[CCSD(T)//ωB97X-D3(BJ)] dissociative electron attachment to gas-phase SiCl2Br yielding Br⁻ and SiCl2 (remark: not checked against measurements): thermochemical threshold energy at 0 K = -1.20 eV
[PBE0-D3(BJ)//ωB97X-D3(BJ)] gas-phase dissociative ionization e⁻ + RhCp(py) → RhCp + pyridine⁺ + 2 e⁻, py: pyridine (remark: not checked against measurements): thermochemical threshold energy at 0 K = 10.98 eV
[PBE0-D3(BJ)//ωB97X-D3(BJ)] the gas-phase dissociative electron attachment e⁻ + CHF=CF → C2F2⁻ + H, parent molecule: 1,2-difluorovinyl radical (remark: not checked against measurements): thermochemical threshold energy at 0 K = 2.18 eV
[r²SCAN-D4//ωB97X-D3(BJ)] gas-phase dissociative ionization e⁻ + GaMeBr → GaBr⁺ + CH3 + 2 e⁻ (remark: not checked against measurements): thermochemical threshold energy at 0 K = 10.44 eV
[CCSD(T)//ωB97X-D3(BJ)] electron-impact ion-pair formation from gas-phase CoClBr giving CoBr⁺ and Cl⁻ (remark: not checked against measurements): thermochemical threshold energy at 0 K = 9.29 eV
[PBE0-D3(BJ)//ωB97X-D3(BJ)] Sb⁺ production in the gas phase through e⁻ + SbS → Sb⁺ + S + 2e⁻ (remark: not checked against measurements; an atom's spin-orbit lowering may be too small): thermochemical threshold energy at 0 K = 12.39 eV
[B2GP-PLYP-D3(BJ)//ωB97X-D3(BJ)] the gas-phase ion-pair formation e⁻ + TaCl4(NH2) → TaCl3(NH2)⁺ + Cl⁻ + e⁻ (remark: not checked against measurements): thermochemical threshold energy at 0 K = 7.12 eV
[ωB97M-V//ωB97X-D3(BJ)] dissociative electron attachment to gas-phase FeI(CO)3 yielding I⁻ and Fe(CO)3 (remark: not checked against measurements; a ground state's spin is unsure): thermochemical threshold energy at 0 K = -0.43 eV
[ωB97M-V//ωB97X-D3(BJ)] gas-phase dissociative electron attachment e⁻ + WCl5(OiPr) → WCl5⁻ + OiPr (remark: not checked against measurements; far from the other functionals): thermochemical threshold energy at 0 K = -0.84 eV
[ωB97M-V//ωB97X-D3(BJ)] gas-phase dissociative electron attachment e⁻ + AsH2(NMe2) → AsH(NMe2)⁻ + H (remark: not checked against measurements): thermochemical threshold energy at 0 K = 1.91 eV
[CCSD(T)//ωB97X-D3(BJ)] electron-impact ion-pair formation from gas-phase Ru(CO)(NH3) producing Ru(CO)⁻ and NH3⁺ (remark: not checked against measurements; spin-contaminated): thermochemical threshold energy at 0 K = 10.07 eV
[B2GP-PLYP-D3(BJ)//ωB97X-D3(BJ)] gas-phase dissociative ionization e⁻ + SnMe(NMe2) → Sn(NMe2)⁺ + CH3 + 2 e⁻ (remark: not checked against measurements): thermochemical threshold energy at 0 K = 8.63 eV
[CCSD(T)//ωB97X-D3(BJ)] the gas-phase dissociative electron attachment e⁻ + PCl → P + Cl⁻ (remark: not checked against measurements): thermochemical threshold energy at 0 K = -0.33 eV
[r²SCAN-D4//ωB97X-D3(BJ)] gas-phase ion-pair formation e⁻ + GeCl2(OEt) → GeCl2⁻ + OEt⁺ (rearranged) + e⁻ (remark: not checked against measurements): thermochemical threshold energy at 0 K = 6.61 eV
[B2GP-PLYP-D3(BJ)//ωB97X-D3(BJ)] gas-phase dissociative ionization e⁻ + PhPO3H2 → C6H6O3P (SMILES [O]P(=O)(O)c1ccccc1) + H⁺ + 2 e⁻, parent molecule: phenylphosphonic acid (remark: not checked against measurements): thermochemical threshold energy at 0 K = 18.37 eV
[ωB97M-V//ωB97X-D3(BJ)] gas-phase DEA reaction IrClBr2 + e⁻ → IrClBr⁻ + Br (remark: not checked against measurements): thermochemical threshold energy at 0 K = -1.30 eV
[r²SCAN-D4//ωB97X-D3(BJ)] gas-phase DEA reaction SiF3(OH) + e⁻ → SiF2(OH)⁻ + F (remark: not checked against measurements): thermochemical threshold energy at 0 K = 5.06 eV
[B2GP-PLYP-D3(BJ)//ωB97X-D3(BJ)] the gas-phase dissociative electron attachment e⁻ + MgI2 → MgI + I⁻ (remark: not checked against measurements): thermochemical threshold energy at 0 K = 0.41 eV
[CCSD(T)//ωB97X-D3(BJ)] gas-phase dissociative electron attachment e⁻ + Hf(vinyl)Cl3 → HfCl3 + C2H3⁻ (remark: not checked against measurements): thermochemical threshold energy at 0 K = 3.04 eV
[r²SCAN-D4//ωB97X-D3(BJ)] the gas-phase dissociative electron attachment e⁻ + Si(O)MeCl → Si(O)Me⁻ + Cl (remark: not checked against measurements): thermochemical threshold energy at 0 K = 2.82 eV
[ωB97M-V//ωB97X-D3(BJ)] electron attachment to an isolated GeCl(OH) molecule with dissociation into neutral GeCl and the OH⁻ anion (remark: not checked against measurements): thermochemical threshold energy at 0 K = 2.73 eV
[r²SCAN-D4//ωB97X-D3(BJ)] gas-phase dissociative electron attachment e⁻ + HfCl3(dmp) → HfCl2(dmp)⁻ + Cl, dmp: 3-dimethylaminopropyl (remark: not checked against measurements): thermochemical threshold energy at 0 K = 4.92 eV
[B2GP-PLYP-D3(BJ)//ωB97X-D3(BJ)] dissociative electron ionisation of an isolated FeF(CO)2 molecule into Fe(CO)2⁺, atomic fluorine and 2 outgoing electrons (remark: not checked against measurements; a ground state's spin is unsure; spin-contaminated): thermochemical threshold energy at 0 K = 11.01 eV
[B2GP-PLYP-D3(BJ)//ωB97X-D3(BJ)] gas-phase dissociative ionization e⁻ + SbH2(tBu) → SbH(tBu)⁺ (rearranged) + H + 2 e⁻ (remark: not checked against measurements): thermochemical threshold energy at 0 K = 10.26 eV
[r²SCAN-D4//ωB97X-D3(BJ)] gas-phase ion-pair formation e⁻ + MoCl2(PMe3) → MoCl2⁻ + PMe3⁺ + e⁻ (remark: not checked against measurements): thermochemical threshold energy at 0 K = 6.97 eV
[r²SCAN-D4//ωB97X-D3(BJ)] gas-phase dissociative electron attachment e⁻ + Sn(iPr)(NMe2)3 → Sn(NMe2)3 + iPr⁻ (remark: not checked against measurements): thermochemical threshold energy at 0 K = 2.24 eV
[CCSD(T)//ωB97X-D3(BJ)] dissociative ionization of gaseous Nb(SH)3 to Nb(SH)2⁺ + SH + 2e⁻ by electron impact (remark: not checked against measurements; the neutral has a lower form): thermochemical threshold energy at 0 K = 10.87 eV
[B2GP-PLYP-D3(BJ)//ωB97X-D3(BJ)] gas-phase dissociative electron attachment e⁻ + TiCpCl → TiCl + Cp⁻ (remark: not checked against measurements): thermochemical threshold energy at 0 K = 2.88 eV
[CCSD(T)//ωB97X-D3(BJ)] fragmentation of an isolated ZrO(OH) molecule into ZrO⁻ and OH upon electron attachment (remark: not checked against measurements): thermochemical threshold energy at 0 K = 3.92 eV
[ωB97M-V//ωB97X-D3(BJ)] gas-phase dissociative electron attachment e⁻ + CoCp(PH3) → Co(PH3) + Cp⁻ (remark: not checked against measurements; a ground state's spin is unsure): thermochemical threshold energy at 0 K = 2.17 eV
[B2GP-PLYP-D3(BJ)//ωB97X-D3(BJ)] the gas-phase dissociative electron attachment e⁻ + InMe2(acac) → InMe2 + acac⁻, acac: acetylacetonato (remark: not checked against measurements): thermochemical threshold energy at 0 K = 1.43 eV
[B2GP-PLYP-D3(BJ)//ωB97X-D3(BJ)] gas-phase dissociative ionization e⁻ + InCl3(PMe3) → InCl2(PMe3) + Cl⁺ + 2 e⁻ (remark: not checked against measurements): thermochemical threshold energy at 0 K = 16.92 eV